First-principles data

At the r²SCAN+SOC level, a neutral Au-on-Zn antisite in Au4AgZn2Al in R-3m (32-atom cell, from the pure elements) (remark: doubtful: it includes the strain energy of another functional's geometry) shows a formation energy E_f of 0.4 eV. At the DFT-HSE06 level, neutral Nb on the Ta site in Li2TaNbO6 in Pmm2 (supercell size: 40 atoms, reference: pure elements) (remark: doubtful: it includes the strain energy of another functional's geometry) shows a formation energy E_f of 0.5 eV. At the DFT-r2SCAN level, Ga at the Si position (10-fold site) in Ce5Si3 in I4/mcm (substitution level 1/12) (remark: doubtful: it includes the strain energy of another functional's geometry) shows a substitution energy of 0.5 eV. According to DFT-PBEsol, Mg at the Ti position (site 2 of 2) in Ta5Ti3C8 in C222 (substitution level 1/6) has a substitution energy of 3.1 eV. At the r²SCAN+rVV10 level, Ta at the Sc position in LaScNi4 in F-43m (substitution level 1/4) shows a substitution energy of 2.1 eV. According to DFT-HSE06, RbK2H2F(100) surface in I4/mmm (t_film = 7.9 Å) has a calculated minimum direct band gap of 3.423 eV. At the SCAN+rVV10 level, Fe2RuB3 in R32 shows a ΔE_f of -0.1 eV/atom. According to MS1, a neutral native Hf interstitial in Li2CaHfF8 in I-4 (supercell size: 24 atoms, reference: pure elements) (remark: doubtful: it includes the strain energy of another functional's geometry) has a formation energy E_f of 5.6 eV. According to DFT-PBEsol, a neutral La vacancy in La2Ag4ZnGa3 in P-4m2 (30-atom cell, from the pure elements) has a formation energy E_f of 3.8 eV. According to sX-LDA, Bi at the Sn position in a sheet of HfSn2S6 (substitution level 1/8) has an ionization potential of 7.1 eV. According to DFT-r2SCAN, Ti at the Sc position (site 2 of 2) in Sc6SiSe3S2 in C2/m (substitution level 1/18) has a cell length a of 6.549 Å, a unit cell dimension b of 11.35 Å, a c lattice constant of 6.638 Å, an average distance from the dopant site to its 6 nearest neighbors of 2.657 Å and a ΔV_atom/V_atom of -0.747 %. At the DFT (LDA) level, Ag4Al5(100) surface in I4/mmm (t_film = 4.3 Å) (remark: doubtful: it includes the strain energy of another functional's geometry) shows an E_surf of 1.1 J m-2. At the r²SCAN+SOC level, Sn at the Ga position in ordered Sc0.75Ga0.25N in C2/m (substitution level 1/4) shows a substitution energy of 1.3 eV. According to HISS, the neutral Sr vacancy in Sr3RuO6 in R-3 (40-atom supercell) has a total spin moment per cell of 6 Bohr magnetons and a largest single-site spin moment (m_max) of 1.298 Bohr magnetons. According to DFT-PBEsol, LaPdCd(10-10) surface in P-62m (t_film = 6.6 Å) has an E_surf of 1.2 J m-2. At the DFT-r2SCAN level, Ta6Ru7(10-11) surface in R-3m (t_film = 13.1 Å) shows an E_surf of 2.7 J m-2.